{"compound": "rhombohedral HfSn2SiO6", "space_group": "R3", "system": "2D sheet, 4 monolayers", "method": "rMS-RPBEl", "theoretical smallest direct gap [eV]": 3.105}
{"compound": "SrB2C2", "space_group": "P4/mbm", "system": "(100) surface, 13.5 Å film", "method": "HSE06 hybrid DFT", "theoretical smallest direct gap [eV]": 1.343}
{"compound": "monoclinic ordered CdS0.4Se0.6(100) surface", "space_group": "C2", "system": "14.2 Å thick layer", "method": "HSE06 hybrid DFT", "theoretical smallest direct gap [eV]": 1.684}
{"compound": "rhombohedral LaH2Cl", "space_group": "R-3m", "system": "2D sheet, 3 monolayers", "method": "r²SCAN+D3(BJ)", "theoretical smallest direct gap [eV]": 3.160}
{"compound": "orthorhombic ordered CdS0.2Te0.8(100) surface", "space_group": "Imm2", "system": "4.5 Å thick layer", "method": "HSE06 hybrid DFT", "theoretical smallest direct gap [eV]": 2.813}
{"compound": "orthorhombic MgCa2S3(100) surface", "space_group": "Immm", "system": "11.6 Å thick layer", "method": "HSE06 hybrid DFT", "theoretical smallest direct gap [eV]": 2.741}
{"compound": "tetragonal SnZrO4(100) surface", "space_group": "I-4m2", "system": "9.9 Å thick layer", "method": "HSE06 hybrid DFT", "theoretical smallest direct gap [eV]": 4.189}
{"compound": "orthorhombic PtSr2H6", "space_group": "Cmce", "method": "N12-SX", "theoretical smallest direct gap [eV]": 2.264}
{"compound": "tetragonal TlNa2PS4(100) surface", "space_group": "I-42m", "system": "10.6 Å thick layer", "method": "HISS+SOC", "theoretical smallest direct gap [eV]": 3.398}
{"compound": "rhombohedral ordered Mg0.25Hg0.25Zn0.5S(11-20) surface", "space_group": "R3m", "system": "5.9 Å thick layer", "method": "HSE06 hybrid DFT", "theoretical smallest direct gap [eV]": 3.150}
{"compound": "Ga3AlPSb3", "system": "(11-20) film, about 8 Å thick (on the ordered crystal's own axes), with Bi for the outermost Sb", "method": "r2SCAN meta-GGA", "theoretical smallest direct gap [eV]": 1.354}
{"compound": "orthorhombic Zn3SSeTe(100) surface", "space_group": "Imm2", "system": "6.1 Å thick layer", "method": "HSE06@PBE", "theoretical smallest direct gap [eV]": 2.395}
{"compound": "monoclinic ordered Hg0.5Zn0.5S0.25Te0.75(010) surface", "space_group": "Cm", "system": "10.8 Å thick layer", "method": "r²SCAN+D4", "theoretical smallest direct gap [eV]": 1.241}
{"compound": "monoclinic ordered GeSe0.75Te0.25", "space_group": "P2_1/m", "system": "2D sheet, 1-layer slab", "method": "HSE06 hybrid DFT", "theoretical smallest direct gap [eV]": 1.594}
{"compound": "orthorhombic dirhodium trioxide", "space_group": "Pbcn", "method": "rev-vdW-DF2", "theoretical smallest direct gap [eV]": 0.668, "experiment": "Rh2O3 (III, Pbca): band gap = 1.2 eV"}
{"compound": "monoclinic ordered Sc2S2.5Se0.5", "space_group": "C2/m", "method": "N12-SX", "theoretical smallest direct gap [eV]": 1.033}
{"compound": "monoclinic ordered MoSSe0.5Te0.5", "space_group": "Pm", "system": "2D sheet, 3 monolayers", "method": "HSE06+D3(BJ)", "theoretical smallest direct gap [eV]": 0.603}
{"compound": "monoclinic Pt3TeS5", "space_group": "Cm", "system": "2D sheet, 2 monolayers", "method": "HSE06+D3(BJ)", "theoretical smallest direct gap [eV]": 1.300}
{"compound": "monoclinic YSeO3F(010) surface", "space_group": "P2_1/m", "system": "14.0 Å thick layer", "method": "HSE06 hybrid DFT", "theoretical smallest direct gap [eV]": 5.482}
{"compound": "beta-plumbic oxide(100) surface", "system": "5.0 Å thick layer", "method": "HSE06 hybrid DFT", "theoretical smallest direct gap [eV]": 1.872}
{"compound": "tetragonal CsO4Br(001) surface", "space_group": "I4_1/amd", "system": "7.4 Å thick layer", "method": "HSE06 hybrid DFT", "theoretical smallest direct gap [eV]": 6.060}
{"compound": "Pb2O3", "system": "(001) film, about 9 Å thick", "method": "HISS", "theoretical smallest direct gap [eV]": 1.943}
{"compound": "orthorhombic CdBaO2", "space_group": "Pnma", "method": "HSE03", "theoretical smallest direct gap [eV]": 2.170}
{"compound": "AuSrP", "system": "(100)-cut slab, thickness: approx. 8 Å, indexing: ordered cell, substitution: Ag for outermost Au", "method": "HSE12+SOC", "remark": "doubtful: the gap is so narrow that the bands may be crossed or inverted", "theoretical smallest direct gap [eV]": 0.124}